Cd$_3$STe$_3$Zn in P3m1 / PBEsol / bulk modulus 44 GPa
Ga$_3$In$_3$N$_8$Y$_2$ in P3m1 / PET-OMAD-S (machine-learned potential) / bulk modulus 135 GPa
Ta2W3Mo in Amm2 / PBEsol / bulk modulus 277 GPa
YZrB4 in Immm / SevenNet-0 (machine-learned potential) / bulk modulus 194 GPa
Al$_2$InN$_6$Sc$_3$ in P3m1 / PET-OMAD-S (machine-learned potential) / bulk modulus 214 GPa
Ag$_2$Au$_7$Cu in C2 / EAM (force field) / bulk modulus 153 GPa
FeMnNi$_{10}$ in C2/m / MACE-MPA-0 (machine-learned potential) / bulk modulus 197 GPa
TaNbMo in I4/mmm / PBEsol / bulk modulus 220 GPa [lab value: TaNbMo (bcc, Im-3m): bulk modulus = 174 GPa (polycrystal, as laser-clad deposit, some gas porosity)]
As$_2$In$_3$Sb in P31m / PBEsol / bulk modulus 50 GPa
Ag$_2$BaCaP$_2$ in P-3m1 / PET-MAD-S 1.6 (machine-learned potential) / bulk modulus 59 GPa
AlN$_2$Sc in P2/m / PET-OMAD-S (machine-learned potential) / bulk modulus 220 GPa
AlF$_6$HgRb in P312 / SevenNet-0 (machine-learned potential) / bulk modulus 26 GPa
NbAu in Cmme / LDA / bulk modulus 199 GPa
As$_2$Ga$_5$PSb$_2$ in Imm2 / PBEsol / bulk modulus 63 GPa
Au$_5$SrZn in I-4m2 / PBEsol / bulk modulus 113 GPa
KAgB2O4 in Cm / MACE-MPA-0 (machine-learned potential) / bulk modulus 38 GPa
CuIn$_2$IrMg$_4$ in P-6m2 / MACE-MPA-0 (machine-learned potential) / bulk modulus 66 GPa
As$_2$B$_3$N in Cmc2$_1$ / GFN1-xTB (tight binding) / bulk modulus 206 GPa
B$_4$VW in Immm / r²SCAN / bulk modulus 320 GPa
MgO$_8$S$_2$Sr in R-3 / MACE-MPA-0 (machine-learned potential) / bulk modulus 52 GPa
Cu6Te3Se in R3 / MACE-MPA-0 (machine-learned potential) / bulk modulus 54 GPa
PtS$_3$SnTe in P3m1 / rVV10 / bulk modulus 37 GPa
Cu2GaBTe4 in I-4, no. 82 / PET-MAD-S 1.6 (machine-learned potential) / bulk modulus 59 GPa
K2NaAuO in P4/mmm / SevenNet-l3i5+D3(BJ) (machine-learned potential) / bulk modulus 26 GPa
CsRb2Au3P2 in R-3m / PET-OMAD-S+D3(BJ) (machine-learned potential) / bulk modulus 31 GPa
Ag$_3$AsSe$_4$ in P-43m / HSE06 / bulk modulus 44 GPa
Ti3PtN in Pm-3m / HSE06 / bulk modulus 228 GPa
Al$_5$Co$_2$GaTi$_4$ in I4/mmm / PBEsol / bulk modulus 138 GPa
AuS2Br in C2221 / PET-OMat-S+D3(BJ) (machine-learned potential) / bulk modulus 18 GPa
FeMo$_3$V$_4$ in Fmmm / HSE06 / bulk modulus 249 GPa
K$_3$NaSe$_2$ in P-4m2 / PBEsol / bulk modulus 19 GPa
F$_4$Gd$_3$O$_4$Y in Cm / SevenNet-0 (machine-learned potential) / bulk modulus 116 GPa